Relaxed structures from a DFT study of CH3CH(CH2)CH3 adsorbed on Al-terminated θ-CuAl2(001) precovered with 2.7 (Cp) per nm²

They can include metastable forms and reference structures, such as a clean host or a free molecule. Learned potentials proposed many of the starting structures, and made any amorphous part.

A slab (Al80C29Cu30H34), relaxed in rev-vdW-DF2 with the first 60 atoms held:
173
Lattice="13.5152 0 0 0 13.5152 0 0 0 25" pbc="T T F"
Al 2.275 0.068 6
Al 5.474 0.428 6
Al 13.447 2.275 6
Al 3.131 2.635 6
Al 7.681 2.771 6
Al 10.88 3.131 6
Al 5.338 4.978 6
Al 8.537 5.338 6
Al 13.087 5.474 6
Al 2.771 5.834 6
Al 10.744 7.681 6
Al 0.428 8.041 6
Al 4.978 8.177 6
Al 8.177 8.537 6
Al 2.635 10.384 6
Al 5.834 10.744 6
Al 10.384 10.88 6
Al 0.068 11.24 6
Al 8.041 13.087 6
Al 11.24 13.447 6
Cu 0 0 7.218
Cu 9.461 1.352 7.218
Cu 5.406 2.703 7.218
Cu 1.352 4.055 7.218
Cu 10.812 5.406 7.218
Cu 6.758 6.758 7.218
Cu 2.703 8.109 7.218
Cu 12.164 9.461 7.218
Cu 8.109 10.812 7.218
Cu 4.055 12.164 7.218
Al 3.987 0.924 8.435
Al 7.186 1.284 8.435
Al 11.736 1.419 8.435
Al 1.419 1.779 8.435
Al 9.393 3.627 8.435
Al 12.591 3.987 8.435
Al 3.627 4.122 8.435
Al 6.826 4.482 8.435
Al 1.284 6.33 8.435
Al 4.482 6.69 8.435
Al 9.033 6.826 8.435
Al 12.232 7.186 8.435
Al 6.69 9.033 8.435
Al 9.889 9.393 8.435
Al 0.924 9.529 8.435
Al 4.122 9.889 8.435
Al 12.096 11.736 8.435
Al 1.779 12.096 8.435
Al 6.33 12.232 8.435
Al 9.529 12.591 8.435
Cu 0 0 9.653
Cu 9.461 1.352 9.653
Cu 5.406 2.703 9.653
Cu 1.352 4.055 9.653
Cu 10.812 5.406 9.653
Cu 6.758 6.758 9.653
Cu 2.703 8.109 9.653
Cu 12.164 9.461 9.653
Cu 8.109 10.812 9.653
Cu 4.055 12.164 9.653
Al 2.26 0.089 10.787
Al 3.123 2.663 10.819
Al 7.694 2.799 10.85
Al 10.891 3.124 10.771
Al 10.738 7.679 10.789
Al 4.971 8.179 10.848
Al 8.205 8.508 10.781
Al 2.592 10.39 10.798
Al 5.804 10.691 10.821
Al 10.373 10.881 10.845
Al 5.504 0.397 10.899
Al 13.45 2.262 10.858
Al 5.285 4.975 10.87
Al 8.525 5.331 10.909
Al 13.075 5.513 10.876
Al 2.783 5.835 10.903
Al 0.422 8.077 10.911
Al 0.039 11.231 10.891
Al 8.08 13.058 10.926
Al 11.252 13.411 10.912
Cu 0.009 0.003 12.055
Cu 9.512 1.342 12.067
Cu 5.374 2.679 12.148
Cu 10.745 5.383 12.128
Cu 6.748 6.719 12.068
Cu 2.696 8.153 12.12
Cu 8.074 10.784 12.128
Cu 4.01 12.136 12.119
Cu 1.342 4.06 12.166
Cu 12.129 9.474 12.152
Al 3.696 0.931 12.98
Al 12.534 3.809 13.005
Al 7.24 1.278 13.067
Al 6.764 4.457 13.143
Al 1.225 6.361 13.111
Al 6.721 8.953 13.102
Al 9.778 9.321 13.106
Al 4.509 6.898 13.245
Al 6.201 11.978 13.204
Al 1.682 12.114 13.189
Al 11.621 7.337 13.337
Al 12.174 11.742 13.336
Al 9.512 12.558 13.26
Al 11.704 1.212 13.386
Al 9.886 3.392 13.372
Al 8.9 6.697 13.435
Al 0.802 9.472 13.358
Al 3.532 10.083 13.44
Al 1.128 1.776 13.458
Al 3.427 3.601 13.478
C 7.389 0.33 14.878
C 0.47 6.987 14.91
C 5.699 8.809 14.869
C 7.702 4.516 14.953
C 12.471 6.867 15.135
C 6.438 12.657 15.129
C 8.777 13.22 15.127
C 12.387 0.543 15.198
C 8.906 3.56 15.158
C 5.062 7.423 15.168
C 0.723 8.475 15.198
C 4.538 9.78 15.212
C 0.286 1.164 15.322
C 8.336 5.896 15.262
C 12.603 12.527 15.271
H 9.559 0.408 15.447
H 8.631 2.537 15.449
C 3.592 4.231 15.383
H 12.081 5.869 15.382
H 5.784 6.645 15.447
H 4.581 4.699 15.544
H 2.855 5.049 15.492
H 4.859 10.782 15.52
H 5.425 12.938 15.461
H 7.192 1.113 15.644
H 4.684 1.694 15.61
H 7.636 6.652 15.647
H 1.736 8.692 15.556
H 6.522 8.967 15.607
C 0.506 12.359 15.634
C 1.163 0.05 15.693
H 6.934 4.281 15.726
H 1.004 6.371 15.672
H 0.959 11.41 15.925
H 11.899 11.983 15.92
H 2.211 0.163 15.985
H 11.728 0.893 16.014
H 0.354 2.059 15.959
C 12.118 7.985 16.023
C 7.198 11.752 16.011
C 8.519 12.075 16.008
C 9.779 4.269 16.122
C 13.127 8.901 16.051
C 9.452 5.583 16.179
C 4.055 7.719 16.208
C 3.777 9.044 16.249
H 2.439 2.624 16.263
C 3.359 3.191 16.495
H 11.148 8.109 16.506
H 6.767 10.905 16.546
H 9.3 11.522 16.534
C 4.518 2.197 16.578
H 10.613 3.796 16.646
H 13.083 9.85 16.587
H 5.455 2.718 16.842
H 9.966 6.329 16.784
H 3.59 6.956 16.834
H 3.062 9.519 16.925
H 4.338 1.423 17.341
C 3.147 3.88 17.849
H 2.286 4.565 17.815
H 4.038 4.469 18.124
H 2.967 3.146 18.65

A slab (Al80C29Cu30H34), relaxed in rev-vdW-DF2 with the first 60 atoms held:
173
Lattice="13.5152 0 0 0 13.5152 0 0 0 25" pbc="T T F"
Al 2.275 0.068 6
Al 5.474 0.428 6
Al 13.447 2.275 6
Al 3.131 2.635 6
Al 7.681 2.771 6
Al 10.88 3.131 6
Al 5.338 4.978 6
Al 8.537 5.338 6
Al 13.087 5.474 6
Al 2.771 5.834 6
Al 10.744 7.681 6
Al 0.428 8.041 6
Al 4.978 8.177 6
Al 8.177 8.537 6
Al 2.635 10.384 6
Al 5.834 10.744 6
Al 10.384 10.88 6
Al 0.068 11.24 6
Al 8.041 13.087 6
Al 11.24 13.447 6
Cu 0 0 7.218
Cu 9.461 1.352 7.218
Cu 5.406 2.703 7.218
Cu 1.352 4.055 7.218
Cu 10.812 5.406 7.218
Cu 6.758 6.758 7.218
Cu 2.703 8.109 7.218
Cu 12.164 9.461 7.218
Cu 8.109 10.812 7.218
Cu 4.055 12.164 7.218
Al 3.987 0.924 8.435
Al 7.186 1.284 8.435
Al 11.736 1.419 8.435
Al 1.419 1.779 8.435
Al 9.393 3.627 8.435
Al 12.591 3.987 8.435
Al 3.627 4.122 8.435
Al 6.826 4.482 8.435
Al 1.284 6.33 8.435
Al 4.482 6.69 8.435
Al 9.033 6.826 8.435
Al 12.232 7.186 8.435
Al 6.69 9.033 8.435
Al 9.889 9.393 8.435
Al 0.924 9.529 8.435
Al 4.122 9.889 8.435
Al 12.096 11.736 8.435
Al 1.779 12.096 8.435
Al 6.33 12.232 8.435
Al 9.529 12.591 8.435
Cu 0 0 9.653
Cu 9.461 1.352 9.653
Cu 5.406 2.703 9.653
Cu 1.352 4.055 9.653
Cu 10.812 5.406 9.653
Cu 6.758 6.758 9.653
Cu 2.703 8.109 9.653
Cu 12.164 9.461 9.653
Cu 8.109 10.812 9.653
Cu 4.055 12.164 9.653
Al 5.506 0.387 10.774
Al 13.415 2.255 10.79
Al 3.142 2.629 10.847
Al 10.866 3.112 10.792
Al 5.314 4.959 10.77
Al 2.771 5.828 10.767
Al 10.737 7.668 10.786
Al 8.189 8.511 10.768
Al 2.615 10.373 10.821
Al 0.08 11.223 10.815
Al 8.051 13.058 10.781
Al 2.265 0.026 10.874
Al 7.695 2.786 10.913
Al 8.533 5.316 10.923
Al 13.105 5.507 10.916
Al 4.971 8.216 10.887
Al 10.382 10.916 10.878
Al 11.261 13.429 10.929
Al 0.423 8.06 10.957
Al 5.802 10.749 10.951
Cu 9.447 1.286 12.116
Cu 5.411 2.707 12.144
Cu 1.387 4.026 12.123
Cu 10.805 5.384 12.14
Cu 6.741 6.736 12.063
Cu 12.161 9.491 12.111
Cu 8.064 10.773 12.117
Cu 4.001 12.14 12.132
Cu 0.03 13.479 12.134
Cu 2.675 8.109 12.158
Al 3.956 0.912 13.02
Al 7.067 1.024 12.993
Al 12.561 3.728 12.996
Al 4.417 6.409 12.966
Al 9.839 9.192 12.998
Al 1.442 1.759 13.067
Al 6.62 4.547 13.232
Al 11.956 7.264 13.248
Al 7.011 8.858 13.244
Al 9.797 3.427 13.312
Al 1.679 6.142 13.302
Al 3.755 9.982 13.328
Al 12.4 11.625 13.31
Al 9.061 12.661 13.327
Al 11.667 1.218 13.38
Al 8.981 6.669 13.382
Al 0.866 9.448 13.491
Al 6.203 12.021 13.474
Al 3.588 3.768 13.61
Al 1.791 12.214 13.572
C 7.67 4.601 14.974
C 13.022 7.235 14.965
C 4.902 9.893 15.005
C 11.454 12.277 14.989
C 8.853 3.628 15.131
C 0.66 6.223 15.094
C 6.075 8.894 15.06
C 9.926 12.148 15.12
C 11.658 0.27 15.219
C 8.334 5.965 15.228
H 0.363 5.179 15.289
H 5.777 7.851 15.262
C 0.201 8.566 15.308
C 5.616 11.231 15.31
H 5.893 2.144 15.411
H 8.587 2.597 15.408
H 9.537 11.148 15.364
H 3.279 13.057 15.401
H 12.658 0.548 15.572
C 3.588 3.699 15.636
H 7.66 6.75 15.595
C 2.246 12.737 15.59
H 13.057 9.361 15.691
H 4.972 12.011 15.744
H 6.934 4.402 15.781
H 12.279 7.003 15.762
H 11.929 11.724 15.833
H 3.482 1.571 15.918
H 2.553 3.986 15.905
H 4.234 9.636 15.857
C 10.525 0.681 16.05
H 1.28 1.235 15.995
C 9.812 4.338 16.003
H 4.223 4.545 15.969
C 1.594 6.844 16.048
C 7.031 9.509 16.009
C 9.532 13.263 16.005
C 9.511 5.665 16.057
H 2.62 10.582 16.149
C 6.769 10.836 16.143
C 1.344 0.173 16.236
C 1.325 8.174 16.17
C 2.044 11.483 16.319
C 5.469 2.152 16.43
C 3.965 2.429 16.415
H 10.695 3.878 16.451
H 2.425 6.32 16.524
H 7.874 8.982 16.46
H 8.549 13.369 16.468
H 10.465 1.632 16.579
H 10.1 6.422 16.579
H 7.359 11.531 16.74
H 1.896 8.858 16.794
H 5.684 1.174 16.892
H 6.005 2.921 17.012
C 1.038 11.655 17.241
C 0.616 13.029 17.2
H 13.349 13.462 17.822
C 3.435 2.479 17.853
H 2.345 2.627 17.872
H 0.63 10.891 17.901
H 3.655 1.545 18.395
H 3.9 3.314 18.403

A slab (Al80C29Cu30H34), relaxed in rev-vdW-DF2 with the first 60 atoms held:
173
Lattice="13.5152 0 0 0 13.5152 0 0 0 25" pbc="T T F"
Al 2.275 0.068 6
Al 5.474 0.428 6
Al 13.447 2.275 6
Al 3.131 2.635 6
Al 7.681 2.771 6
Al 10.88 3.131 6
Al 5.338 4.978 6
Al 8.537 5.338 6
Al 13.087 5.474 6
Al 2.771 5.834 6
Al 10.744 7.681 6
Al 0.428 8.041 6
Al 4.978 8.177 6
Al 8.177 8.537 6
Al 2.635 10.384 6
Al 5.834 10.744 6
Al 10.384 10.88 6
Al 0.068 11.24 6
Al 8.041 13.087 6
Al 11.24 13.447 6
Cu 0 0 7.218
Cu 9.461 1.352 7.218
Cu 5.406 2.703 7.218
Cu 1.352 4.055 7.218
Cu 10.812 5.406 7.218
Cu 6.758 6.758 7.218
Cu 2.703 8.109 7.218
Cu 12.164 9.461 7.218
Cu 8.109 10.812 7.218
Cu 4.055 12.164 7.218
Al 3.987 0.924 8.435
Al 7.186 1.284 8.435
Al 11.736 1.419 8.435
Al 1.419 1.779 8.435
Al 9.393 3.627 8.435
Al 12.591 3.987 8.435
Al 3.627 4.122 8.435
Al 6.826 4.482 8.435
Al 1.284 6.33 8.435
Al 4.482 6.69 8.435
Al 9.033 6.826 8.435
Al 12.232 7.186 8.435
Al 6.69 9.033 8.435
Al 9.889 9.393 8.435
Al 0.924 9.529 8.435
Al 4.122 9.889 8.435
Al 12.096 11.736 8.435
Al 1.779 12.096 8.435
Al 6.33 12.232 8.435
Al 9.529 12.591 8.435
Cu 0 0 9.653
Cu 9.461 1.352 9.653
Cu 5.406 2.703 9.653
Cu 1.352 4.055 9.653
Cu 10.812 5.406 9.653
Cu 6.758 6.758 9.653
Cu 2.703 8.109 9.653
Cu 12.164 9.461 9.653
Cu 8.109 10.812 9.653
Cu 4.055 12.164 9.653
Al 10.927 3.094 10.747
Al 2.269 0.114 10.834
Al 13.472 2.252 10.808
Al 7.677 2.755 10.809
Al 5.297 4.967 10.762
Al 2.759 5.829 10.784
Al 10.739 7.671 10.786
Al 8.186 8.515 10.783
Al 2.604 10.373 10.782
Al 0.068 11.239 10.816
Al 5.51 0.415 10.861
Al 3.123 2.65 10.942
Al 8.549 5.344 10.88
Al 13.091 5.52 10.898
Al 0.446 8.045 10.942
Al 4.996 8.175 10.932
Al 5.818 10.705 10.857
Al 10.4 10.909 10.862
Al 8.003 13.075 10.854
Al 11.252 13.448 10.947
Cu 4.035 12.18 12.044
Cu 9.448 1.315 12.082
Cu 5.389 2.681 12.114
Cu 1.31 4.048 12.087
Cu 12.179 9.462 12.099
Cu 8.1 10.745 12.117
Cu 10.791 5.433 12.157
Cu 6.791 6.722 12.159
Cu 2.737 8.09 12.162
Cu 0 13.509 12.171
Al 9.387 3.577 13.004
Al 12.447 3.773 12.981
Al 6.839 4.429 13.024
Al 4.477 6.367 13.027
Al 9.88 9.12 13.014
Al 3.98 0.863 13.105
Al 1.802 11.966 13.063
Al 9.479 12.534 13.082
Al 12.114 7.23 13.228
Al 3.935 9.992 13.201
Al 6.292 12.123 13.169
Al 1.768 6.112 13.327
Al 7.318 1.656 13.432
Al 0.968 1.934 13.379
Al 7.16 8.819 13.37
Al 0.951 9.395 13.395
Al 12.572 11.548 13.374
Al 11.636 1.247 13.459
Al 3.494 3.851 13.473
Al 9.012 6.567 13.626
C 5.035 10.197 14.903
C 10.357 12.57 14.895
C 13.216 7.275 14.963
C 3.838 1.387 15.112
C 3.111 2.738 15.146
C 6.176 9.191 15.133
C 5.73 11.557 15.118
C 10.935 0.447 15.237
C 0.865 6.294 15.159
C 0.352 8.633 15.244
C 11.569 11.647 15.158
H 4.907 1.431 15.349
C 1.659 2.264 15.322
H 8.232 0.431 15.422
C 7.436 1.194 15.399
H 8.42 4.862 15.376
H 0.587 5.268 15.446
H 11.3 10.602 15.385
H 5.076 12.374 15.441
H 10.189 1.199 15.536
H 5.843 8.203 15.485
C 8.916 5.814 15.596
H 13.188 9.409 15.625
H 9.571 12.304 15.638
H 6.533 0.662 15.741
H 0.939 3.001 15.707
H 6.266 3.714 15.7
H 11.078 5.129 15.68
H 12.433 7.079 15.72
H 4.281 10.066 15.712
C 3.008 0.467 15.9
C 1.753 0.98 16.028
H 8.644 2.875 16.03
C 1.83 7.003 16.018
C 7.15 9.917 15.974
C 6.889 11.251 15.965
H 3.424 3.3 16.057
C 10.298 5.776 16.081
C 1.537 8.334 16.059
C 11.967 0.154 16.248
C 12.335 12.363 16.204
H 3.322 13.004 16.267
C 7.782 2.295 16.418
H 0.915 0.468 16.49
H 2.703 6.53 16.473
C 8.225 6.745 16.484
H 7.156 6.944 16.456
H 8.007 9.445 16.452
H 7.491 12.009 16.467
C 6.619 3.261 16.646
H 2.135 9.094 16.569
H 13.134 11.904 16.791
H 12.398 0.917 16.899
H 5.761 2.732 17.093
C 10.423 6.682 17.112
H 6.906 4.08 17.323
C 9.14 7.281 17.361
H 9.079 1.006 17.627
H 11.335 6.909 17.663
C 8.216 1.677 17.755
H 8.936 8.025 18.13
H 7.391 1.088 18.189
H 8.494 2.457 18.481

A slab (Al80C25Cu30H25), relaxed in rev-vdW-DF2 with the first 60 atoms held:
160
Lattice="13.5152 0 0 0 13.5152 0 0 0 25" pbc="T T F"
Al 2.275 0.068 6
Al 5.474 0.428 6
Al 13.447 2.275 6
Al 3.131 2.635 6
Al 7.681 2.771 6
Al 10.88 3.131 6
Al 5.338 4.978 6
Al 8.537 5.338 6
Al 13.087 5.474 6
Al 2.771 5.834 6
Al 10.744 7.681 6
Al 0.428 8.041 6
Al 4.978 8.177 6
Al 8.177 8.537 6
Al 2.635 10.384 6
Al 5.834 10.744 6
Al 10.384 10.88 6
Al 0.068 11.24 6
Al 8.041 13.087 6
Al 11.24 13.447 6
Cu 0 0 7.218
Cu 9.461 1.352 7.218
Cu 5.406 2.703 7.218
Cu 1.352 4.055 7.218
Cu 10.812 5.406 7.218
Cu 6.758 6.758 7.218
Cu 2.703 8.109 7.218
Cu 12.164 9.461 7.218
Cu 8.109 10.812 7.218
Cu 4.055 12.164 7.218
Al 3.987 0.924 8.435
Al 7.186 1.284 8.435
Al 11.736 1.419 8.435
Al 1.419 1.779 8.435
Al 9.393 3.627 8.435
Al 12.591 3.987 8.435
Al 3.627 4.122 8.435
Al 6.826 4.482 8.435
Al 1.284 6.33 8.435
Al 4.482 6.69 8.435
Al 9.033 6.826 8.435
Al 12.232 7.186 8.435
Al 6.69 9.033 8.435
Al 9.889 9.393 8.435
Al 0.924 9.529 8.435
Al 4.122 9.889 8.435
Al 12.096 11.736 8.435
Al 1.779 12.096 8.435
Al 6.33 12.232 8.435
Al 9.529 12.591 8.435
Cu 0 0 9.653
Cu 9.461 1.352 9.653
Cu 5.406 2.703 9.653
Cu 1.352 4.055 9.653
Cu 10.812 5.406 9.653
Cu 6.758 6.758 9.653
Cu 2.703 8.109 9.653
Cu 12.164 9.461 9.653
Cu 8.109 10.812 9.653
Cu 4.055 12.164 9.653
Al 5.503 0.386 10.784
Al 13.396 2.253 10.797
Al 3.102 2.559 10.754
Al 10.852 3.121 10.798
Al 5.324 4.964 10.791
Al 2.768 5.83 10.783
Al 10.735 7.671 10.796
Al 8.181 8.513 10.787
Al 2.636 10.377 10.823
Al 0.093 11.218 10.818
Al 8.053 13.063 10.79
Al 7.71 2.794 10.898
Al 8.53 5.328 10.93
Al 13.08 5.527 10.907
Al 4.981 8.244 10.856
Al 10.379 10.92 10.878
Al 11.257 13.437 10.934
Al 2.243 13.507 10.891
Al 0.423 8.066 10.957
Al 5.802 10.765 10.95
Cu 9.444 1.292 12.12
Cu 5.438 2.696 12.111
Cu 1.309 4.031 12.092
Cu 6.73 6.742 12.074
Cu 12.136 9.485 12.101
Cu 8.063 10.782 12.123
Cu 3.998 12.171 12.132
Cu 0.026 13.498 12.135
Cu 10.788 5.403 12.152
Cu 2.684 8.142 12.159
Al 3.936 0.966 13.013
Al 7.064 1.053 13.003
Al 12.525 3.748 13.003
Al 4.427 6.552 13.003
Al 9.8 9.198 13.012
Al 1.42 1.79 13.133
Al 3.582 4.014 13.088
Al 1.547 6.206 13.223
Al 6.876 8.908 13.218
Al 12.29 11.659 13.23
Al 9.764 3.44 13.308
Al 6.576 4.551 13.261
Al 11.865 7.3 13.318
Al 11.666 1.237 13.394
Al 8.936 6.675 13.412
Al 0.838 9.508 13.437
Al 3.624 10.069 13.4
Al 6.196 12.045 13.447
Al 9.026 12.683 13.355
Al 1.76 12.264 13.571
C 7.617 4.568 15.002
C 13.005 7.301 14.997
C 11.435 12.28 14.96
C 8.832 3.626 15.132
C 0.666 6.308 15.079
C 5.939 8.967 15.055
C 4.809 10.021 15.05
C 9.907 12.206 15.144
C 11.717 0.256 15.216
C 8.258 5.949 15.245
H 0.399 5.269 15.329
H 5.608 7.936 15.267
C 0.187 8.649 15.258
C 5.615 11.318 15.3
H 8.598 2.587 15.411
H 9.504 11.215 15.404
H 12.738 0.49 15.546
H 7.569 6.724 15.609
H 3.15 12.229 15.571
C 2.162 12.712 15.619
H 2.85 1.366 15.719
H 13.045 9.436 15.661
H 5.05 12.159 15.732
H 6.902 4.34 15.824
H 12.31 7.083 15.839
H 11.917 11.684 15.769
C 1.659 6.973 15.945
H 4.163 9.825 15.937
C 2.145 0.604 16.044
C 9.777 4.354 16.006
C 1.381 8.303 16.046
C 6.956 9.532 15.977
C 10.626 0.693 16.096
C 9.445 5.672 16.072
C 6.767 10.871 16.107
C 9.594 13.321 16.061
H 10.672 3.91 16.447
H 2.538 6.477 16.361
H 7.783 8.962 16.406
H 0.94 10.998 16.471
C 1.164 12.061 16.476
H 10.625 1.634 16.647
H 10.019 6.44 16.594
H 2.005 9.028 16.574
H 8.631 13.458 16.559
H 7.409 11.542 16.678
C 1.172 0.769 17.006
C 0.564 13.008 17.271
H 0.91 1.707 17.496
H 13.262 12.833 17.97
